First-principles data

Within harmonic transition-state theory on rev-vdW-DF2, the elementary step CCHCHO* + O* → CCHCO* + OH* on Co(0001) (remark: this method missed its lab check on barriers) is found to have a log10 of the forward rate constant in s⁻¹ (200 °C, per site at unit coverages) of -0.2, a log10 of the forward rate constant in s⁻¹ (300 °C, per site at unit coverages) of 2.1, a log10 of the forward rate constant in s⁻¹ (400 °C, per site at unit coverages) of 3.7 and a log10 of the backward rate constant in s⁻¹ (300 °C, per site at unit coverages) of 4.5.